crystal & symmetry & system & functional & result \\
\hline
IrPdZnIn & Pmmm & 193Ir Mössbauer spectrum & DFT (r2SCAN) & isomer shift against Ir metal (Ir) -1.55 mm/s \\
ZrIrZn2 & Pmmn & 193Ir Mössbauer spectrum & DFT (r2SCAN) & isomer shift against Ir metal (Ir) 0.75 mm/s \\
Zr$_3$IrZn$_2$ & P$\bar{3}$m1 & 193Ir nuclear gamma resonance (NGR) spectrum & DFT (r2SCAN) & isomer shift against Ir metal (Ir) 1.75 mm/s \\
Nb5Ir & Cmmm & 193Ir Mössbauer spectrum & DFT (r2SCAN) & isomer shift against Ir metal (Ir) 1.49 mm/s \\
Yb$_3$Ir$_4$Ge$_{13}$ & Pm$\bar{3}$n & 193Ir nuclear gamma resonance (NGR) spectrum & DFT (r2SCAN) & isomer shift against Ir metal (Ir) -0.09 mm/s \\
Sc$_2$IrGa$_6$ & Cmmm & 193Ir nuclear gamma resonance (NGR) spectrum & DFT (r2SCAN) & isomer shift against Ir metal (Ir) -0.40 mm/s \\
Sr$_8$IrGa$_2$ & C2/m & 193Ir nuclear gamma resonance (NGR) spectrum & DFT (r2SCAN) & isomer shift against Ir metal (Ir) 1.69 mm/s \\
Mg4NiIr & P4/mmm & 193Ir Mössbauer spectrum & DFT (r2SCAN) & isomer shift against Ir metal (Ir) -0.19 mm/s \\
IrZn$_4$ & Im$\bar{3}$m & 193Ir nuclear gamma resonance (NGR) spectrum & DFT (r2SCAN) & isomer shift against Ir metal (Ir) 0.46 mm/s; quadrupole splitting (Ir) 0.00 mm/s \\
La$_8$Ir$_3$PtTe$_4$ & R$\bar{3}$m & 193Ir nuclear gamma resonance (NGR) spectrum & r2SCAN+rVV10 & isomer shift against Ir metal (Ir) 3.67 mm/s \\
MgCrIr2 & P4/mmm & 193Ir Mössbauer spectrum & DFT (r2SCAN) & isomer shift against Ir metal (Ir) 0.42 mm/s \\
LaIrZn$_{11}$ & C2/m & 193Ir nuclear gamma resonance (NGR) spectrum & DFT (r2SCAN) & isomer shift against Ir metal (Ir) -0.39 mm/s \\